Task: estimate the WC result for W4Nb2TaNi (space group C2/m) (-2% biaxial strain in the (001) plane).
Answer: calculated electronic band gap 0.0 eV

Q: What does hybrid DFT (HSE06) give for MgHg3S4 (space group Amm2)?
A: The calculated electronic band gap is 1.1 eV.

Q: What does DFT (r2SCAN) give for Al2GaInSb4 (space group P222) (+2.25% shear strain between [010] and [100])?
A: The calculated electronic band gap is 0.0 eV.

Q: What does PBEsol+SOC give for CoFeRu4Sc6 (space group P4/mmm) (+3% uniaxial strain along [100])?
A: The calculated electronic band gap is 0.0 eV.

Q: What does OFR2 give for Hf12Te3S (space group P1) (+3.6% biaxial strain in the (001) plane)?
A: The calculated electronic band gap is 0.0 eV.

Q: What does DFT (PBEsol) give for Co2Ru4NbAl (space group Pmm2)?
A: The calculated electronic band gap is 0.0 eV.

Q: What does DFT (r2SCAN) give for ThNa2Sb2 (space group P-3m1) (+0.75% shear strain between [1-100] and [11-20])?
A: The calculated electronic band gap is 1.2 eV.

Q: What does DFT (PBEsol) give for Mg2ScPd9 (space group R-3m) (at 16 GPa)?
A: The calculated electronic band gap is 0.0 eV.